Calculated properties

| Formula | System | Method | Zero-phonon line for electron capture in charge state +1 [eV] | Franck–Condon shift for electron capture at charge +1 [eV] | Average phonon energy ⟨ħω⟩ for electron trapping at a defect of charge +1 [meV] | S (Huang–Rhys, lower bound) for e⁻ capture at q = +1 | Classical electron capture barrier for charge state +1 [eV] | Luminescence band maximum for radiative capture of an electron by the defect with charge +1 [eV] |
|---|---|---|---|---|---|---|---|---|
| C-type scandium oxide | Ru$_\text{Sc}$ center, 8a site, CN = 6 (O), d$_{avg}$ = 2.12 Å | HSE06 | 2.91 | 0.95 | 78 | 12.2 | 1.02 | 1.96 |